Task: estimate the PBEsol result for GaAlNAs (space group Cc, #9).
Answer: energy of formation -0.54 eV per atom

Q: What does vdW-DF2 give for Zn2SSe (space group Cm)?
A: The energy of formation is -0.84 eV per atom.

Q: What does AM05 give for Al₆SbAs₅ (space group Cm, #8) (remark: doubtful: it includes the strain energy of another functional's geometry)?
A: The energy of formation is -0.10 eV per atom.

Task: estimate the HSE06+D3(BJ) result for InPS₃ (space group C2/m, #12).
Answer: energy of formation -0.31 eV per atom

Task: estimate the LDA result for CaTlSbBr₃Cl₃ (space group P1, #1) (remark: doubtful: it includes the strain energy of another functional's geometry).
Answer: energy of formation -1.46 eV per atom

Task: estimate the LDA result for AlPS₂Se₂ (space group P1, #1) (remark: doubtful: it includes the strain energy of another functional's geometry).
Answer: energy of formation -0.49 eV per atom

Q: What does PBEsol give for BeCd3ZnTe5 (space group R3m)?
A: The energy of formation is -0.32 eV per atom.

Task: estimate the mBEEF result for Bi₂OS₂ (space group Cmc2₁, #36).
Answer: energy of formation -0.63 eV per atom

Q: What does rMS-RPBEl give for Y₃O₄Br (space group P4/mmm, #123)?
A: The energy of formation is -3.13 eV per atom.

Task: estimate the SCAN+rVV10 result for Hg2SSe (space group I-42d).
Answer: energy of formation -0.18 eV per atom

Task: estimate the r2SCAN result for Sc₃CoAl₃Ge₂ (space group P6̄2m, #189).
Answer: energy of formation -0.78 eV per atom

Task: estimate the r2SCAN result for Na2SrSnTe4 (space group I-42m).
Answer: energy of formation -1.01 eV per atom

Q: What does PET-MAD-S 1.6 (machine-learned potential) give for Cs4CuAg3Po4 (space group I-42m)?
A: The energy of formation is -0.59 eV per atom.

Task: estimate the LDA result for TiAgAl₆ (space group P4/mmm, #123) (remark: doubtful: it includes the strain energy of another functional's geometry).
Answer: energy of formation -0.15 eV per atom

Q: What does HSE06 give for In₂CuGa₃O₆ (space group C2/m, #12)?
A: The energy of formation is -1.35 eV per atom.

Q: What does r2SCAN give for V₅Ir (space group Cmmm, #65)?
A: The energy of formation is -0.36 eV per atom.

Q: What does PET-OMat-S+D3(BJ) (machine-learned potential) give for AlB4N5 (space group Imm2)?
A: The energy of formation is -1.21 eV per atom.

Task: estimate the PET-OMat-S (machine-learned potential) result for ScTiCo₄ (space group F4̄3m, #216).
Answer: energy of formation -0.31 eV per atom

Q: What does WC give for CaPbTi₂O₆ (space group Amm2, #38) (remark: doubtful: it relaxed to a cell whose proportions differ from the given one's by over 8%)?
A: The energy of formation is -2.89 eV per atom.

In the lab, Ag2O (Pn-3m) shows a formation enthalpy of -30.56 kJ/mol (298 K).
Q: What does LDA give for Ag₂O (silver(I) oxide) (space group P4₂/mnm, #136)?
A: The energy of formation is -0.09 eV per atom.

Task: estimate the HSE06 result for La₂MnFeO₆ (space group R3̄, #148).
Answer: energy of formation -2.70 eV per atom

Task: estimate the LDA result for CdMg₃S₂Te₂ (space group Pm, #6).
Answer: energy of formation -0.96 eV per atom

Q: What does PET-MAD-S 1.6 (machine-learned potential) give for elpasolite cesium silver indium chloride?
A: The energy of formation is -1.69 eV per atom.

Task: estimate the RPA@r2SCAN result for K₂Rb₂SeTe (space group R3m, #160).
Answer: energy of formation -1.23 eV per atom